First-principles data

Mo(110), with half a layer of O in threefold hollows (2×1), surface Mo atom (bonded to 2 O and 10 Mo, and to C of the adsorbate; 1.1 Å below the adsorbate-free surface's top heavy atom) beside intact adsorbed HfCp2Me2, coverage 0.89 per nm² | r2SCAN ΔSCF on r2SCAN+rVV10 geometries (remark: its lab check passed, but had no case like this; at best metastable, as a reacted form is lower) | EB(Mo 3d5/2) (EF = 0, calibrated to one experimental line): 228.34 eV | Mo 3d5/2 binding energy shift relative to the substrate peak: 0.45 eV | initial-state part of BE(Mo 3d5/2) − BE(substrate Mo 3d5/2): 0.52 eV | core-hole screening contribution to the Mo 3d5/2 BE shift relative to the substrate signal: -0.07 eV